{"compound": "SiHOC(CF₃)(CHC(CF₃)(O))/Ir(100)", "method": "rev-vdW-DF2", "length of the Si–H bond in the adsorbed state [angstrom]": 1.49, "longest intra-adsorbate C-F bond length [angstrom]": 1.36}
{"compound": "SiH₄ on the Si-terminated IrSi(011) surface (axes b < a < c) with a precoverage of 8.9 Cl per nm²", "system": "in-plane cell area 1.57 nm²", "method": "rev-vdW-DF2", "length of the Si–H bond in the adsorbed state [angstrom]": 1.49}
{"compound": "SiH₃Cl on Si-terminated C54 TiSi₂(111) with 5.9 preadsorbed I atoms per nm²", "system": "in-plane cell area 1.36 nm²", "method": "rev-vdW-DF2", "remark": "the layer has a lower arrangement that the search missed", "length of the Si–H bond in the adsorbed state [angstrom]": 1.49, "length of the Si–Cl bond in the adsorbed state [angstrom]": 2.07}